* GaAlO3 (R3c): DFT-PBEsol average volume per atom 9.1 A^3/atom
* cubic Tl₂LiScF₆ (Fm-3m), at a pressure of 6 GPa: DFT-PBE length of lattice vector a 8.190 Å, mass density 6.948 g/cc, mean nearest-neighbour (NN) spacing 2.207 Å, avg. NN distance at the Tl site (12 neighbors) 2.896 Å
* orthorhombic cadmium antimonide (Pbca): PET-OMat-S (machine-learned potential) ΔHf -0.04 eV atom⁻¹ [experiment: formation enthalpy = -14.4 kJ/mol, or -0.0746 eV/atom (298 K)]
* trigonal GaAl₅P₃As₃ (P3m1), -2% isotropic strain within the (0001) plane: DFT-r2SCAN (remark: without LO-TO splitting) top zone-centre optical mode 475 1/cm
* rhombohedral PtCoO₂ (R-3m), at a pressure of 6 GPa: DFT-PBEsol relative volume change -2.154 %
* monoclinic In₄AsPSb₂ (Pm): PET-MAD-S 1.6 (machine-learned potential) ΔHf -0.28 eV atom⁻¹
* tetragonal In₃As₂Sb (I-4m2): DFT-PBEsol average volume per atom 30.3 A^3/atom
* trigonal KLiNb₂Se₄ (P-3m1), uniaxial strain ∥ [11-20]: +1%: SevenNet-0 (machine-learned potential) strain energy 0.510 meV atom⁻¹, uniaxial stress (tension positive) 0.786 GPa